Computed values

Al incorporated on an interfacial Sc lattice site in a commensurate Al3Sc(111)/Ru(0001) heterostructure, 1 antisite/0.87 nm², supercell matching 3:13 surface cells, rotation θ = 16.1°, ε(Ru) = 2.7%, 2.7% / r2SCAN meta-GGA (remark: not checked against measurements; an idealized interface, with no sites tried inside the Ru) / E_seg,min (from a substitutional site in bulk Al3Sc, negative if bound): -1.48 eV
substitutional Ru on the Sc site at the Σ5 (310)[001] symmetric tilt grain boundary in L1₂-ordered Al3Sc, solute coverage of one atom per 1.06 nm² / DFT (PBEsol) (remark: not checked against measurements; the solute relaxes over 1 Å off that site) / E_seg,min (from a substitutional site in bulk Al3Sc, negative if bound): -0.97 eV
P substituting for Al at the coincidence interface of Al3Sc(111) with two sheets of graphene, solute coverage of one atom per 0.87 nm², surface unit cells matched 3:16, relative rotation 30°, 1.8% and 1.8% strain on graphene / rev-vdW-DF2 (remark: not checked against measurements; an idealized interface, with no sites tried inside the graphene) / E_seg,min (from a substitutional site in bulk Al3Sc, negative if bound): -1.05 eV
S occupying Sc sites at the coincidence-lattice interface of Al3Sc(111) against N-terminated TiN(111), most open Sc site, solute density 1/0.87 nm⁻², coincidence cell 1:4, twist 0°, ε(TiN) = -3.4%, -3.4% / r2SCAN meta-GGA (remark: not checked against measurements; an idealized interface, with no sites tried inside the TiN) / energy of the segregated solute minus that of the solute on a substitutional site in bulk Al3Sc: -0.94 eV
Sc on the Al site at the coincidence interface between Al3Sc(111) and O-terminated α-quartz SiO2(0001), Al-site antisite (0.5 Å from the interface plane, one per 0.87 nm²), 3:4 commensurate cells, misorientation 30°, SiO2 strains 1.7% and 1.7% / r2SCAN meta-GGA (remark: not checked against measurements; an idealized interface, with no sites tried inside the SiO2; the partner has distorted; a lower structure may exist) / energy of the segregated solute minus that of the solute on a substitutional site in bulk Al3Sc: -1.50 eV
Cl occupying Sc sites at the coincidence-lattice interface of Al3Sc(111) against N-terminated TaN(0001) (WC structure), solute replacing the most compressed Sc atom, one per 0.87 nm², 1:4 surface-cell coincidence, 0° rotation, strain on TaN -1.6% and -1.6% / r2SCAN meta-GGA (remark: not checked against measurements; an idealized interface, with no sites tried inside the TaN; the solute relaxes over 1 Å off that site) / energy of the segregated solute minus that of the solute on a substitutional site in bulk Al3Sc: -0.14 eV
Sc incorporated on an interfacial Al lattice site in a commensurate Al3Sc(111)/Ti(0001) heterostructure, 1 antisite/0.87 nm², supercell matching 1:4 surface cells, rotation θ = 0°, ε(Ti) = -1.6%, -1.6% / r2SCAN meta-GGA (remark: not checked against measurements; an idealized interface, with no sites tried inside the Ti) / E_seg,min (from a substitutional site in bulk Al3Sc, negative if bound): -0.14 eV
S substituting for Al at the metastable form of the coincidence interface of Al3Sc(111) with N-terminated wurtzite AlN(000-1), solute replacing the most compressed Al atom, one per 1.16 nm², 4:13 surface-cell coincidence, 13.9° rotation, strain on AlN 3.2% and 3.2% / r2SCAN meta-GGA (remark: not checked against measurements; an idealized interface, with no sites tried inside the AlN; the clean interface may be only metastable) / energy of the segregated solute minus that of the solute on a substitutional site in bulk Al3Sc: -1.02 eV